compound  space group  system  functional  remark  result
e + TaF2 → F + TaF+ + 2e (dissociative ionization, gas phase)  -  -  CCSD(T)//ωB97X-D3(BJ)  not checked against measurements; a ground state's spin is unsure  thermodynamic threshold (T = 0 K) 14.17 eV
one sodium atom on an unsupported, defect-free monolayer of 1T-TiS2  -  as adsorbed  r²SCAN+rVV10  this method missed its lab check  out-of-plane distance from the centre plane of the sheet 3.30 Å
aqueous [In(H3SiO4)(H2O)5]²⁺  -  octahedral, singlet, ligand bound by 1 O, protonated at O ×3; ligand, in any protonation state: silicate  B3LYP-D4/C-PCM with no outer waters  -  In–O(ligand) bond length 2.071 Å; shortest In–OH2 bond length 2.207 Å; In–H2O bond length (max) 2.243 Å
HNEtMe adsorbed on α-cristobalite SiO2(101) with 4.9 single silanols per nm²  -  molecular adsorption, coverage 0.61 nm⁻²  rev-vdW-DF2//r²SCAN+rVV10  the same calculation in r2SCAN+rVV10 missed its lab check; at best metastable, as a reacted form is lower in r2SCAN+rVV10  E_ads (negative for stable adsorption) -0.95 eV
hydrolytic Si–N scission mediated by aqueous NH3 in a Si(NH2)3-NH2 cluster representing silicon nitride  -  3 added explicit waters, c(etchant) = 1 mol/L, along the associative path  ωB97M-V/SMD//B3LYP-D4  this method missed its lab check  G(reactant complex) − G(separated reactants) at 25 °C 18.0 kJ/mol; free energy of intermediate 1 (adduct) at 25 °C with respect to the separated reactants 70.6 kJ/mol; G(INT2, adduct) − G(separated reactants) at 25 °C 1.7 kJ/mol; Gibbs free energy of the third intermediate (adduct) relative to the separated reactants at 25 °C 3.4 kJ/mol; relative Gibbs energy of TS3 (Si-N scission, 25 °C, separated reactants = 0) 3.5 kJ/mol; relative free energy of the product complex (PC) at 25 °C, with the sum of the isolated reactants set to zero -45.6 kJ/mol
free-standing (0001) film of 4 cation layers cut from hexagonal (P-3m1) La2O3  -  indexing cell: 3.9 × 3.9 × 6.1 Å, adsorbates: none  r²SCAN+rVV10  the same calculation in HSE06 missed its lab check; the k-mesh can miss a band edge  depth of the bulk valence band maximum below the average of the two surface vacuum levels 5.67 eV
tetragonal W5Si3 (pentatungsten trisilicide)  I4/mcm, #140  substitutional carbon impurity at the silicon site (C_Si), Si site with multiplicity 4 and Wyckoff letter a  PBEsol + defect scattering theory  not checked against measurements; may not be converged with the cell's size; spin-orbit coupling would change it  direction-averaged residual resistivity per atomic percent in the dilute limit 33.5 μΩ cm per at.%
cubic Mo (molybdenum)  Im-3m, #229  substitutional silicon impurity (Si_Mo)  r²SCAN + defect scattering theory  -  specific residual resistivity (dilute limit) 6.15 μΩ cm per at.%
bcc W(001)/N (8.3 atoms/nm²)/bcc W(001) interface  -  layers listed bottom to top, close-packed directions aligned  PBEsol + spin-orbit coupling + Landauer transport  the same calculation in r2SCAN missed its lab check on sharp joins of pure metals; an idealized interface  resistance-area product 1.40 fΩ m²; mean probability of electron backscattering at the interface 53.5 %; area-normalized Landauer conductance 0.3814 ×10¹⁵ S/m²
substitutional aluminum on the indium site with additional hydrogen in the vicinity of the amorphous Al2O3/bixbyite In2O3(001) interface  -  in bixbyite In2O3, 6.6 Å from interface 1  HSE  one site in one model; its depth differs with its charge; not checked against measurements  Eb(H) at constant q = +2 (vs. free H atom, Eb > 0 means bound) 3.43 eV; energy released on capturing an isolated hydrogen atom from vacuum (EF − EV = 0 in bixbyite In2O3) 4.81 eV
a-InGaZnO4 cooled at a rate of 3 × 10¹² K/s  -  O atom (bonded to 3 Ga; 2.97 Å from the defect) at an O vacancy holding one H (charge +1; as H on metal; the missing O was bonded to 1 In and 2 Ga; nearest metals Ga at 1.5 Å, Ga at 2.0 Å, In at 2.5 Å, In at 3.2 Å and Ga at 3.6 Å)  HSE06 on r²SCAN geometries  such values missed their lab check; a learned potential made the glass; includes a lasting rearrangement of the glass  nuclear quadrupole coupling constant C_Q of ¹⁷O 6.40 MHz
monoclinic HfO2(-111) with hydroxyl coverages of 2.3 OH/nm² (terminal) and 2.3 OH/nm² (bridging)  -  reaction O-Hf(C5H5)(NMe2)2* + O3 → O-Hf(C5H5)(NMe2)(NMeCH2-OOOH)* (oxidant's insertion; following O-H* + HfCp(NMe2)3 → O-Hf(C5H5)(NMe2)2* + HNMe2; the grafted Hf is bonded to two O of the surface), 1.31 nm² surface cell  HSE06-D3(BJ)//r²SCAN+rVV10  not checked against measurements; a barrierless path may exist; a higher saddle may lie on the way; one determinant describes ozone poorly  ΔE‡ measured from the infinitely separated reactants 0.15 eV; reverse barrier 2.34 eV
amorphous Al2O3 with 7.2 OH per nm²  -  H2 adsorbed on a full inhibitor layer of ethanethiol (bound by EtSH + OH* → C2H5S* + H2O; 4.5 per nm²), 1.11 nm² cell  transition-state theory on r²SCAN+rVV10  this method missed its lab check on layers' densities and losses; one patch of a glass that a learned potential made; the slab has a lower form  log10 of the molecular desorption rate constant in s⁻¹ at 350 °C 13.1; log10 of the molecular desorption rate constant in s⁻¹ at 450 °C 13.0
pristine InP(110)  -  reaction SiH4(g) → SiH3* + H* (dissociative adsorption; SiH3 goes to the P atom and H to the In atom) at two top atoms that surface each other across a trough (bare In and bare P), 1.47 nm² supercell  r²SCAN+rVV10  -  outward dipole moment of the cell at the transition state relative to the unreacted surface 0.04 e Å; change in the cell's outward dipole (with the products adsorbed, from the surface before the step) 0.04 e Å
cubic PdCu3  Pm-3m, #221  coherent twin boundary on (111)  r²SCAN  not checked against measurements  fault energy per unit area -15.3 mJ/m²
the second transition state in the aqueous cleavage of the Si-O bond of Si(OH)-O at a corner of the prism Si6O9, on the edge between its two triangles, whose other corners bear H (a cluster model of SiO2) by OH⁻  -  3 further explicit waters, etchant at 1 mol/L, associative path; at this point: Si-O breaks  B3LYP-D4/C-PCM  -  Si–O distance to the leaving group 2.319 Å; magnitude of the imaginary wavenumber 180 1/cm
elementary step H2O* → OH* + H* on O-covered Ru(10-15) with 8.9 preadsorbed O atoms per nm²  -  surface cell area 1.35 nm²  RPBE//rev-vdW-DF2  not checked against measurements; the layer rearranges into a higher form than its reference, and a lower one may exist; the search may have missed a lower arrangement of the layer  ΔrE for separately adsorbed species 0.61 eV
beta-Ga2O3 (101) twin GB  -  -  HSE  not checked against measurements  ideal work of separation 2.69 J/m^2
D019 Ir3Mo  -  geometry optimized at the r²SCAN level  r²SCAN  -  mean Fermi velocity vF 5.76 ×10⁵ m/s
Ge-O bond breaking by H2PO4⁻(aq) in GeO2 modeled as a Ge(OH)3-OGe(OH)3 cluster  -  3 added explicit waters, c(etchant) = 1 mol/L, along the associative path  LC-ωPBE-D3(BJ)/SMD//B3LYP-D4  this method missed its lab check  activation free energy at 25 °C (largest rise from the reactants or any earlier minimum) 37.9 kJ/mol; log10 of the per-bond transition state theory rate in s⁻¹ at 25 °C in 1 M etchant 6.2
a-In-Ga-O (cation ratio In:Ga = 3:1)  -  O vacancy (charge +1; the missing O was bonded to 4 In; nearest metals In at 2.0 Å, In at 2.3 Å, In at 2.6 Å, In at 3.4 Å and In at 3.9 Å)  HSE  not checked against measurements; a learned potential made the glass; it may ionize in a larger cell  relative energy referenced to the average of the two adjacent charge states (if positive, not stable at any Fermi level) 0.95 eV
gaseous c-C4H3F5⁺  -  doublet, cation of: 1,1,2,2,3-pentafluorocyclobutane  ωB97X-D3(BJ)  -  min. Hirshfeld spin on one F atom 0.01; maximum Hirshfeld atomic spin population for F 0.08; lowest Hirshfeld spin population on one C atom that bears no H 0.25; highest Hirshfeld spin population on one C atom that bears no H 0.27; Hirshfeld spin population on the CH2 group 0.07; Hirshfeld spin population on the CH group 0.08
hexagonal Ni12Ca2As7  P-6, #174  geometry optimized at the r²SCAN level  PBEsol + Boltzmann transport with a constant mean free path  not checked against measurements  [ρ(B) − ρ(0)]/ρ(0) (orbital, B ⊥ J, mean of three axes, Bλ = 100 T nm) 2.7 %; [ρ(B) − ρ(0)]/ρ(0) (orbital, B ⊥ J, mean of three axes, Bλ = 1000 T nm) 80 %; orbital LMR at B × MFP = 100 T nm (mean of three axes) 1.5 %; orbital LMR at B × MFP = 1000 T nm (mean of three axes) 31 %
dissociative attachment process e + NbOCl2 → Cl⁻ + NbOCl in the gas phase  -  -  r²SCAN-D4//ωB97X-D3(BJ)  not checked against measurements  thermodynamic threshold (T = 0 K) 1.33 eV
Si(100)-(2×1), with one OH and one H on each dimer, and every OH on the same side of the row  -  surface Si atom (bonded to O and 2 Si, and to O of the adsorbate; 1.4 Å below the adsorbate-free surface's top heavy atom) beside reacted HCOOH (inserted into a surface Si-Si bond), coverage 0.85 per nm²  PBEsol ΔSCF on r²SCAN+rVV10 geometries  other products may be lower  Si 2p3/2 XPS binding energy referred to the vacuum level of the surface before adsorption and calibrated to a single measured peak 105.20 eV; Si 2p3/2 core-level shift with respect to the substrate line 1.49 eV
the (11-25)[1-100] symmetric tilt grain boundary in hcp Hf  -  -  PBEsol + Landauer transport  the same calculation in r2SCAN missed its lab check; a lower structure may exist; may depend on the cell's size  resistance-area product 2.74 fΩ m²; mean probability of electron backscattering at the interface 61.6 %; area-normalized Landauer conductance 0.2243 ×10¹⁵ S/m²
gaseous GeCl(NH2)2  -  name: diamidochlorogermanium  ωB97M-V without VV10//ωB97X-D3(BJ)  -  permanent electric dipole moment 2.00 D
NH2 adsorbed on Ir(111) already carrying 13.6 F adatoms per square nanometre  -  surface cell area 1.03 nm²  rev-vdW-DF2  this method missed its lab check on clean surfaces  formation energy relative to NH3(g) and H2(g) -1.25 eV; weakening of adsorption relative to the clean surface (positive if weaker) -0.74 eV
OH-covered Cu2O(100) (5.6 bridging OH per nm²), a model for native Cu oxide  -  reaction O-H* + hexyne → O-(hexyne·H)* (hexyne = 3-hexyne), surface cell area 1.43 nm², p = 10 Pa  transition-state theory on rev-vdW-DF2//r²SCAN+rVV10  this method missed its lab check on sticking probabilities; a lower path may exist  log₁₀ of the net reaction rate per surface site (s⁻¹) at 150 °C, side reactions ignored -9.9; log₁₀ of the net reaction rate per surface site (s⁻¹) at 250 °C, side reactions ignored -8.2; log₁₀ of the net reaction rate per surface site (s⁻¹) at 350 °C, side reactions ignored -7.1; log₁₀ of the net reaction rate per surface site (s⁻¹) at 450 °C, side reactions ignored -6.4
dissociation of PtO(OH)⁺ into PtO⁺ and OH in the gas phase  -  -  ωB97M-V//ωB97X-D3(BJ)  not checked against measurements; unsure, as CCSD(T) disagrees; the double hybrid and the other functionals disagree  fragmentation energy at 0 K 3.05 eV
Rh(111)-mediated conversion of the SiOC(CH3)(CHC(CH3)(O)) adsorbate to acetylacetonate and Si adspecies  -  acac: acetylacetonate  harmonic transition-state theory on rev-vdW-DF2  this method missed its lab check on barriers  log10 of the forward rate constant in s⁻¹ at 200 °C 5.4; log10 of the forward rate constant in s⁻¹ at 300 °C 6.8; log10 of the forward rate constant in s⁻¹ at 400 °C 7.8; lg(k_rev/s⁻¹) at 300 °C, site-normalised, unit coverages 9.3
gaseous FeBr(CO)4  -  name: bromotetracarbonyliron  r²SCAN-D4//ωB97X-D3(BJ)  not checked against measurements; a ground state's spin is unsure  adiabatic ionisation potential (AIP) 8.34 eV